Computed values

1. InTe (Fm3̄m): PBEsol+D3(BJ) DOS near E_F (about ±0.4 eV) 0.455 states/eV per atom
2. PtNi2Sn4 (R-3m): r2SCAN meta-GGA volume per atom 19.1 A^3/atom
3. SrAu10Zn2 (P-1): r²SCAN+D3(BJ)-ATM+SOC DOS near E_F (about ±0.4 eV) 0.281 states/eV per atom
4. TaPdNiTe₃, neutral tantalum vacancy in a sheet, calculated in a cell of 36 atoms: HSE03 work function Φ 4.80 eV
5. Y₂Ni₂Ga (Immm), (0 1 0) facet, slab thickness = 13.2 Å: r2SCAN meta-GGA surface energy per unit area 1.41 J/m^2
6. Bi₄Ta₂O₁₁ (P1̄), cadmium-on-bismuth substitution (site 3 of 4), site fraction 1/8: SCAN (remark: doubtful: it includes the strain energy of another functional's geometry) substitution energy 0.69 eV
7. GaAl₃N₃P (Amm2): r2SCAN meta-GGA a-axis lattice constant 3.296 Å, unit-cell edge length b 6.699 Å, cell length c 9.245 Å
8. Sc₂ZrNiAu₂Al₃, (010)-oriented slab, t_film ≈ 12 Å, surface ∥ parent {10-10}_hex, Cu replacing the outermost Au: HSE12s DOS near E_F (about ±0.2 eV) 0.497 states/eV per atom
9. Zr₂Ru₃NiGe₃ (Amm2): DFT (PBEsol) volume per atom 15.3 A^3/atom
10. Ba₂FeNbO₆ (Fm3̄m), tantalum-on-niobium substitution, site fraction 1/4: DFT (PBEsol) (remark: not the ground state) total spin magnetic moment of the cell 20 μB, highest spin magnetic moment among all atomic sites 3.975 μB
11. Fr₂TlAlF₆ (Fm3̄m), (1 1 0) facet, slab thickness = 12.9 Å: r2SCAN meta-GGA surface energy per unit area 0.30 J/m^2
12. CoPdAu₂Ni₃ (Imm2): HSE06 hybrid DFT net magnetization 0.74 μ_B/atom
13. TiCoAgAl (P4mm), (110) surface, 8.0 Å film: r2SCAN meta-GGA DOS near E_F (about ±0.2 eV) 0.595 states/eV per atom
14. LuO₂ (C2/m), selenium-on-oxygen substitution (next to 1 O), site fraction 1/16: HSE06 hybrid DFT a-axis lattice constant 6.871 Å, unit-cell edge length b 3.634 Å, cell length c 6.234 Å, average distance from the dopant site to its nearest neighbor 1.771 Å, per-atom volume change ΔV/V_0 5.795 %
15. Co3Ni (R-3m), (11-20) surface, 3.7 Å film: vdW-DF-C09 work function Φ 4.26 eV
16. CrSeBr (P3m1): DFT-LDA VRH Poisson's ratio 0.260
17. Cd₇Se₂Te₅ (R3m), gold-on-cadmium substitution (site 4 of 7), site fraction 1/21: MACE-MPA-0 (machine-learned potential) substitution energy 1.29 eV
18. Cs2Mo3As3 (P-6m2): HSE06 hybrid DFT DOS near E_F (about ±0.4 eV) 0.333 states/eV per atom
19. ScZr₈ (I4/mmm), (0 0 1) facet, slab thickness = 8.8 Å: HSE06 hybrid DFT DOS near E_F (about ±0.2 eV) 1.394 states/eV per atom
20. Zn₃Al₂Zr₃N₈ (Cm), neutral aluminum on the zirconium site (site 1 of 2), vs. pure elements, 32 atoms/cell: r2SCAN meta-GGA E_form 2.00 eV
21. ordered In₀.₈Al₀.₂P₀.₈Sb₀.₂ (Imm2), (1 0 0) facet, slab thickness = 8.4 Å: HSE06 hybrid DFT VBM depth below vacuum 4.99 eV
22. ordered Cd₀.₅Hg₀.₅Te, free-standing 2D crystal: DFT (PBEsol) CBM depth below vacuum 4.11 eV
23. Sr₃ZnN (Pm3̄m), neutral nitrogen vacancy, calculated in a cell of 35 atoms: DFT (PBEsol) DOS near E_F (about ±0.4 eV) 0.795 states/eV per atom
24. La₃Pd (Cmcm), (1 1 0) facet, slab thickness = 7.3 Å: r²SCAN+SOC work function Φ 2.75 eV